crystal; system; functional; remark; result
the gas-phase reaction SnH3(OiPr) → SnH3 + OiPr; -; a collision-limit estimate on r2SCAN-D4//PBE0-D3(BJ); not checked against measurements; "log₁₀ of the upper-bound high-pressure-limit rate coefficient in s⁻¹ at 200 °C -15.3; log₁₀ of the upper-bound high-pressure-limit rate coefficient in s⁻¹ at 300 °C -9.4; log₁₀ of the upper-bound high-pressure-limit rate coefficient in s⁻¹ at 400 °C -5.3"
gas-phase reaction Ga(NMe2)(OH)2 → Ga(NMe2)(OH) + OH; -; a collision-limit estimate on ωB97M(2)//PBE0-D3(BJ); not checked against measurements; "log₁₀ of the upper-bound high-pressure-limit rate coefficient in s⁻¹ at 200 °C -29.6; log₁₀ of the upper-bound high-pressure-limit rate coefficient in s⁻¹ at 300 °C -21.3; log₁₀ of the upper-bound high-pressure-limit rate coefficient in s⁻¹ at 400 °C -15.4"
gas-phase reaction WOF4(NCMe) → WOF4 + MeCN; NCMe: acetonitrile; a collision-limit estimate on r2SCAN-D4//PBE0-D3(BJ); not checked against measurements; "log₁₀ of the upper-bound high-pressure-limit rate coefficient in s⁻¹ at 200 °C 8.4; log₁₀ of the upper-bound high-pressure-limit rate coefficient in s⁻¹ at 300 °C 9.8; log₁₀ of the upper-bound high-pressure-limit rate coefficient in s⁻¹ at 400 °C 10.7"
the gas-phase reaction MgCp(NMe2) → MgCp + NMe2; -; a collision-limit estimate on ωB97M-V//PBE0-D3(BJ); not checked against measurements; "log₁₀ of the upper-bound high-pressure-limit rate coefficient in s⁻¹ at 200 °C -12.7; log₁₀ of the upper-bound high-pressure-limit rate coefficient in s⁻¹ at 300 °C -7.1; log₁₀ of the upper-bound high-pressure-limit rate coefficient in s⁻¹ at 400 °C -3.2"
the gas-phase reaction CrCl3 → CrCl2 + Cl; -; a collision-limit estimate on ωB97M-V//PBE0-D3(BJ); not checked against measurements; "log₁₀ of the upper-bound high-pressure-limit rate coefficient in s⁻¹ at 200 °C -13.6; log₁₀ of the upper-bound high-pressure-limit rate coefficient in s⁻¹ at 300 °C -8.3; log₁₀ of the upper-bound high-pressure-limit rate coefficient in s⁻¹ at 400 °C -4.6"
gas-phase reaction SiCl3(OtBu) → SiCl3 + OtBu; -; a collision-limit estimate on ωB97M(2)//PBE0-D3(BJ); not checked against measurements; "log₁₀ of the upper-bound high-pressure-limit rate coefficient in s⁻¹ at 200 °C -35.6; log₁₀ of the upper-bound high-pressure-limit rate coefficient in s⁻¹ at 300 °C -25.9; log₁₀ of the upper-bound high-pressure-limit rate coefficient in s⁻¹ at 400 °C -19.1"
gas-phase reaction COF2 → COF + F; -; a collision-limit estimate on ωB97M(2)//PBE0-D3(BJ); not checked against measurements; "log₁₀ of the upper-bound high-pressure-limit rate coefficient in s⁻¹ at 200 °C -37.9; log₁₀ of the upper-bound high-pressure-limit rate coefficient in s⁻¹ at 300 °C -28.2; log₁₀ of the upper-bound high-pressure-limit rate coefficient in s⁻¹ at 400 °C -21.3"
the gas-phase reaction [Au(triaz)]2 → 2 Au(triaz); triaz: 1,3-diisopropyltriazenido; a collision-limit estimate on ωB97M(2)//PBE0-D3(BJ); not checked against measurements; "log₁₀ of the upper-bound high-pressure-limit rate coefficient in s⁻¹ at 200 °C -30.4; log₁₀ of the upper-bound high-pressure-limit rate coefficient in s⁻¹ at 300 °C -21.3; log₁₀ of the upper-bound high-pressure-limit rate coefficient in s⁻¹ at 400 °C -15.0"
gas-phase reaction HfCl3(OiPr) → HfCl2(OiPr) + Cl; -; a collision-limit estimate on ωB97M-V//PBE0-D3(BJ); not checked against measurements; "log₁₀ of the upper-bound high-pressure-limit rate coefficient in s⁻¹ at 200 °C -39.7; log₁₀ of the upper-bound high-pressure-limit rate coefficient in s⁻¹ at 300 °C -29.9; log₁₀ of the upper-bound high-pressure-limit rate coefficient in s⁻¹ at 400 °C -22.9"
the gas-phase reaction [SrH2]2 → 2 SrH2; -; a collision-limit estimate on r2SCAN-D4//PBE0-D3(BJ); not checked against measurements; "log₁₀ of the upper-bound high-pressure-limit rate coefficient in s⁻¹ at 200 °C -9.3; log₁₀ of the upper-bound high-pressure-limit rate coefficient in s⁻¹ at 300 °C -4.6; log₁₀ of the upper-bound high-pressure-limit rate coefficient in s⁻¹ at 400 °C -1.4"
gas-phase reaction PH2(CF3) → PH2 + CF3; -; a collision-limit estimate on PBE0-D3(BJ); not checked against measurements; "log₁₀ of the upper-bound high-pressure-limit rate coefficient in s⁻¹ at 200 °C -13.3; log₁₀ of the upper-bound high-pressure-limit rate coefficient in s⁻¹ at 300 °C -7.8; log₁₀ of the upper-bound high-pressure-limit rate coefficient in s⁻¹ at 400 °C -4.0"
the gas-phase reaction SnI → Sn + I; -; a collision-limit estimate on PBE0-D3(BJ); "not checked against measurements; spin-orbit coupling is treated only roughly"; "log₁₀ of the upper-bound high-pressure-limit rate coefficient in s⁻¹ at 200 °C -14.7; log₁₀ of the upper-bound high-pressure-limit rate coefficient in s⁻¹ at 300 °C -9.8; log₁₀ of the upper-bound high-pressure-limit rate coefficient in s⁻¹ at 400 °C -6.3"
gas-phase reaction WI3 → WI2 + I; -; a collision-limit estimate on PBE0-D3(BJ); not checked against measurements; "log₁₀ of the upper-bound high-pressure-limit rate coefficient in s⁻¹ at 200 °C -15.4; log₁₀ of the upper-bound high-pressure-limit rate coefficient in s⁻¹ at 300 °C -9.7; log₁₀ of the upper-bound high-pressure-limit rate coefficient in s⁻¹ at 400 °C -5.7"
the gas-phase reaction Si(NHtBu)(NMe2)3 → Si(NMe2)3 + NHtBu; -; a collision-limit estimate on CCSD(T)//PBE0-D3(BJ); not checked against measurements; "log₁₀ of the upper-bound high-pressure-limit rate coefficient in s⁻¹ at 200 °C -26.9; log₁₀ of the upper-bound high-pressure-limit rate coefficient in s⁻¹ at 300 °C -18.5; log₁₀ of the upper-bound high-pressure-limit rate coefficient in s⁻¹ at 400 °C -12.5"
the gas-phase reaction AgH → Ag + H; -; a collision-limit estimate on r2SCAN-D4//PBE0-D3(BJ); not checked against measurements; "log₁₀ of the upper-bound high-pressure-limit rate coefficient in s⁻¹ at 200 °C -10.6; log₁₀ of the upper-bound high-pressure-limit rate coefficient in s⁻¹ at 300 °C -6.1; log₁₀ of the upper-bound high-pressure-limit rate coefficient in s⁻¹ at 400 °C -2.9"
gas-phase reaction AlCl3(OH2) → AlCl3 + H2O; -; a collision-limit estimate on r2SCAN-D4//PBE0-D3(BJ); not checked against measurements; "log₁₀ of the upper-bound high-pressure-limit rate coefficient in s⁻¹ at 200 °C 4.2; log₁₀ of the upper-bound high-pressure-limit rate coefficient in s⁻¹ at 300 °C 6.3; log₁₀ of the upper-bound high-pressure-limit rate coefficient in s⁻¹ at 400 °C 7.8"
the gas-phase reaction TaCl4(NHiPr) → TaCl4 + NHiPr; -; a collision-limit estimate on r2SCAN-D4//PBE0-D3(BJ); not checked against measurements; "log₁₀ of the upper-bound high-pressure-limit rate coefficient in s⁻¹ at 200 °C -16.2; log₁₀ of the upper-bound high-pressure-limit rate coefficient in s⁻¹ at 300 °C -9.9; log₁₀ of the upper-bound high-pressure-limit rate coefficient in s⁻¹ at 400 °C -5.5"
gas-phase reaction MgCl(NH2) → MgCl + NH2; -; a collision-limit estimate on ωB97M(2)//PBE0-D3(BJ); not checked against measurements; "log₁₀ of the upper-bound high-pressure-limit rate coefficient in s⁻¹ at 200 °C -20.1; log₁₀ of the upper-bound high-pressure-limit rate coefficient in s⁻¹ at 300 °C -13.6; log₁₀ of the upper-bound high-pressure-limit rate coefficient in s⁻¹ at 400 °C -9.1"
gas-phase reaction CoCl2(CO) → CoCl2 + CO; -; a collision-limit estimate on ωB97M-V//PBE0-D3(BJ); "not checked against measurements; a ground state's spin is unsure"; log₁₀ of the upper-bound high-pressure-limit rate coefficient in s⁻¹ at 200 °C 12.6
gas-phase reaction GaH2(NEt2) → GaH2 + NEt2; -; a collision-limit estimate on ωB97M-V//PBE0-D3(BJ); not checked against measurements; "log₁₀ of the upper-bound high-pressure-limit rate coefficient in s⁻¹ at 200 °C -17.3; log₁₀ of the upper-bound high-pressure-limit rate coefficient in s⁻¹ at 300 °C -11.0; log₁₀ of the upper-bound high-pressure-limit rate coefficient in s⁻¹ at 400 °C -6.7"
gas-phase reaction Y(Me-amd)3 → Y(Me-amd)2 + Me-amd; Me-amd: N,N'-dimethylacetamidinato; a collision-limit estimate on r2SCAN-D4//PBE0-D3(BJ); not checked against measurements; "log₁₀ of the upper-bound high-pressure-limit rate coefficient in s⁻¹ at 200 °C -29.4; log₁₀ of the upper-bound high-pressure-limit rate coefficient in s⁻¹ at 300 °C -20.8; log₁₀ of the upper-bound high-pressure-limit rate coefficient in s⁻¹ at 400 °C -14.7"
gas-phase reaction WCp(CO)2(NO) → WCp(CO)(NO) + CO; -; a collision-limit estimate on ωB97M(2)//PBE0-D3(BJ); "not checked against measurements; a ground state's spin is unsure"; "log₁₀ of the upper-bound high-pressure-limit rate coefficient in s⁻¹ at 200 °C -9.8; log₁₀ of the upper-bound high-pressure-limit rate coefficient in s⁻¹ at 300 °C -4.9; log₁₀ of the upper-bound high-pressure-limit rate coefficient in s⁻¹ at 400 °C -1.5"
gas-phase reaction IrI4 → IrI3 + I; -; a collision-limit estimate on CCSD(T)//PBE0-D3(BJ); "not checked against measurements; a ground state's spin is unsure; the program warned about an electronic state"; "log₁₀ of the upper-bound high-pressure-limit rate coefficient in s⁻¹ at 200 °C -6.3; log₁₀ of the upper-bound high-pressure-limit rate coefficient in s⁻¹ at 300 °C -2.3; log₁₀ of the upper-bound high-pressure-limit rate coefficient in s⁻¹ at 400 °C 0.5"
gas-phase reaction WOCl4(PMe3) → WOCl4 + PMe3; -; a collision-limit estimate on ωB97M(2)//PBE0-D3(BJ); not checked against measurements; "log₁₀ of the upper-bound high-pressure-limit rate coefficient in s⁻¹ at 200 °C 6.3; log₁₀ of the upper-bound high-pressure-limit rate coefficient in s⁻¹ at 300 °C 8.4; log₁₀ of the upper-bound high-pressure-limit rate coefficient in s⁻¹ at 400 °C 9.8"
the gas-phase reaction Fe(dmbd)(CO)3 → Fe(CO)3 + dmbd; dmbd: 2,3-dimethylbutadiene; a collision-limit estimate on CCSD(T)//PBE0-D3(BJ); "not checked against measurements; a large T1 diagnostic"; "log₁₀ of the upper-bound high-pressure-limit rate coefficient in s⁻¹ at 200 °C -14.7; log₁₀ of the upper-bound high-pressure-limit rate coefficient in s⁻¹ at 300 °C -8.5; log₁₀ of the upper-bound high-pressure-limit rate coefficient in s⁻¹ at 400 °C -4.1"
gas-phase reaction Rh(C5Me5)(CO)2 → Rh(CO)2 + C5Me5; -; a collision-limit estimate on CCSD(T)//PBE0-D3(BJ); not checked against measurements; "log₁₀ of the upper-bound high-pressure-limit rate coefficient in s⁻¹ at 200 °C -21.9; log₁₀ of the upper-bound high-pressure-limit rate coefficient in s⁻¹ at 300 °C -14.3; log₁₀ of the upper-bound high-pressure-limit rate coefficient in s⁻¹ at 400 °C -9.1"
the gas-phase reaction Ti(NMe2)(OMe)3 → Ti(OMe)3 + NMe2; -; a collision-limit estimate on ωB97M-V//PBE0-D3(BJ); "not checked against measurements; unsure, as CCSD(T) disagrees"; "log₁₀ of the upper-bound high-pressure-limit rate coefficient in s⁻¹ at 200 °C -9.3; log₁₀ of the upper-bound high-pressure-limit rate coefficient in s⁻¹ at 300 °C -3.9; log₁₀ of the upper-bound high-pressure-limit rate coefficient in s⁻¹ at 400 °C -0.2"
gas-phase reaction Fe(C6H6)(dmbd) → Fe(dmbd) + C6H6; dmbd: 2,3-dimethylbutadiene; a collision-limit estimate on ωB97M-V//PBE0-D3(BJ); "not checked against measurements; unsure, as CCSD(T) disagrees"; "log₁₀ of the upper-bound high-pressure-limit rate coefficient in s⁻¹ at 200 °C 0.7; log₁₀ of the upper-bound high-pressure-limit rate coefficient in s⁻¹ at 300 °C 4.1; log₁₀ of the upper-bound high-pressure-limit rate coefficient in s⁻¹ at 400 °C 6.6"
gas-phase reaction GeH2Cl2 → GeHCl2 + H; -; a collision-limit estimate on ωB97M-V//PBE0-D3(BJ); not checked against measurements; "log₁₀ of the upper-bound high-pressure-limit rate coefficient in s⁻¹ at 200 °C -19.7; log₁₀ of the upper-bound high-pressure-limit rate coefficient in s⁻¹ at 300 °C -13.3; log₁₀ of the upper-bound high-pressure-limit rate coefficient in s⁻¹ at 400 °C -8.7"
the gas-phase reaction TaO(NEtMe)3 → TaO(NEtMe)2 + NEtMe; -; a collision-limit estimate on CCSD(T)//PBE0-D3(BJ); not checked against measurements; "log₁₀ of the upper-bound high-pressure-limit rate coefficient in s⁻¹ at 200 °C -21.8; log₁₀ of the upper-bound high-pressure-limit rate coefficient in s⁻¹ at 300 °C -14.3; log₁₀ of the upper-bound high-pressure-limit rate coefficient in s⁻¹ at 400 °C -9.1"
gas-phase reaction [GaMeCl2]2 → 2 GaMeCl2; -; a collision-limit estimate on ωB97M(2)//PBE0-D3(BJ); not checked against measurements; "log₁₀ of the upper-bound high-pressure-limit rate coefficient in s⁻¹ at 200 °C 8.0; log₁₀ of the upper-bound high-pressure-limit rate coefficient in s⁻¹ at 300 °C 9.9; log₁₀ of the upper-bound high-pressure-limit rate coefficient in s⁻¹ at 400 °C 11.3"
gas-phase reaction Pt(EtCp)Me3 → Pt(EtCp)Me2 + Me; -; a collision-limit estimate on PBE0-D3(BJ); not checked against measurements; "log₁₀ of the upper-bound high-pressure-limit rate coefficient in s⁻¹ at 200 °C -4.1; log₁₀ of the upper-bound high-pressure-limit rate coefficient in s⁻¹ at 300 °C -0.1; log₁₀ of the upper-bound high-pressure-limit rate coefficient in s⁻¹ at 400 °C 2.7"